ωB97X-D3(BJ) gives gaseous Hf(MeCp)(NMe2)2 (name: bis(dimethylamido)(methylcyclopentadienyl)hafnium) a shortest distance from the central hafnium atom to a ligand carbon atom of 2.459 Å, a maximum centre-to-ligand Hf–C distance of 2.550 Å, a shortest distance from the central hafnium atom to a ligand nitrogen atom of 2.049 Å, a maximum centre-to-ligand Hf–N distance of 2.060 Å, a smallest MeCp-Hf-N angle of 117 degrees and a largest MeCp-Hf-N angle of 129 degrees.